Simulation summary

r2SCAN+rVV10 gives MgCd3SeTe2S (Pm, monoclinic) a formation energy per atom of -0.8 eV per atom.

optB88-vdW predicts that HfNb2C2 (R-3m) (remark: doubtful: it includes the strain energy of another functional's geometry) has a formation energy per atom of -0.8 eV per atom.

rMS-RPBEl predicts that MgBe3Se3Te (Pmm2, orthorhombic) has a formation energy per atom of -0.8 eV per atom.

PET-OMat-S+D3(BJ) (machine-learned potential) gives CaAg2SiTe4 (I-42m, tetragonal) (remark: doubtful: it relaxed to a cell whose proportions differ from the given one's by over 8%) a formation energy per atom of -0.3 eV per atom.

mBEEF gives Pb2CuAuO4 (P4/mmm) a formation energy per atom of -0.7 eV per atom.

optPBE-vdW gives Ge2Si3 (R3m, rhombohedral) a formation energy per atom of 0.0 eV per atom.

LDA gives ZrN (P-62m) a formation energy per atom of -1.8 eV per atom. As measured, ZrN (B1, Fm-3m) has a formation enthalpy of -365.5 kJ/mol.

HSE gives NiAs-type MgSe (P63/mmc) (remark: doubtful: it includes the strain energy of another functional's geometry) a formation energy per atom of -1.4 eV per atom. Experiment gives MgSe (NaCl type (B1), Fm-3m) a formation enthalpy of -272 kJ/mol (298 K).

r2SCAN+D4 gives SbAs5P6 (P31m) a formation energy per atom of 0.1 eV per atom.

LDA gives Cs5AuO2S (P4/mmm, tetragonal) a formation energy per atom of -1.2 eV per atom.

rVV10 predicts that Y3Pd2Ga (P4/mmm, tetragonal) (remark: doubtful: it includes the strain energy of another functional's geometry) has a formation energy per atom of -0.8 eV per atom.

r2SCAN+rVV10 predicts that In3GaO6 (R3, rhombohedral) has a formation energy per atom of -1.9 eV per atom.

r2SCAN+SOC gives Mo7Ge (Pm-3, cubic) a formation energy per atom of 0.0 eV per atom.

r²SCAN gives LiSrAs (P4/nmm) a formation energy per atom of -1.2 eV per atom.

optB88-vdW predicts that ZrV3C4 (Pm-3m, cubic) has a formation energy per atom of -0.5 eV per atom.

vdW-DF3-opt2 predicts that Cs2Pb2STe2 (C2/m, monoclinic) has a formation energy per atom of -0.8 eV per atom.

BLYP gives Au2Cu2TiS4 (I-42m, tetragonal) a formation energy per atom of -0.5 eV per atom.

MACE-MPA-0 (machine-learned potential) gives MoCu6Zn (P4/mmm) a formation energy per atom of 0.2 eV per atom.

HSE gives Mg4RhCu (P4/mmm) a formation energy per atom of -0.3 eV per atom.

LAK predicts that ScRhGa (P-6m2) has a formation energy per atom of -0.8 eV per atom.

r²SCAN predicts that Rb2KInI2Br2 (P2/m) has a formation energy per atom of -1.6 eV per atom.

LDA predicts that TiPtS2Se2 (C2/m, monoclinic) has a formation energy per atom of -0.9 eV per atom.

HSE predicts that CdSc2Ag (P4/mmm, tetragonal) has a formation energy per atom of -0.3 eV per atom.

WC gives PdAg2Br6 (P-31m) a formation energy per atom of -0.4 eV per atom.

rSCAN gives LaRhZnGe2 (I-4m2) (remark: doubtful: it includes the strain energy of another functional's geometry) a formation energy per atom of -0.7 eV per atom.

HSE predicts that Ba2SrMgAg2 (I4/mmm) has a formation energy per atom of -0.2 eV per atom.

HSE gives TaW2Ru (Pm, monoclinic) a formation energy per atom of 0.0 eV per atom.

TM predicts that Cs2NaInBr6 (Fm-3m) has a formation energy per atom of -1.6 eV per atom.

MACE-MPA-0 (machine-learned potential) predicts that Ir2SbAsSe2 (P2_1, monoclinic) has a formation energy per atom of -0.5 eV per atom.

mBEEF predicts that La2MnCoSi6 (Amm2, orthorhombic) has a formation energy per atom of -0.4 eV per atom.

r²SCAN predicts that Li4CuNCl2 (Immm, orthorhombic) has a formation energy per atom of -1.2 eV per atom.

MACE-MPA-0 (machine-learned potential) predicts that CsRbHg2Bi2 (P4mm, tetragonal) has a formation energy per atom of -0.3 eV per atom.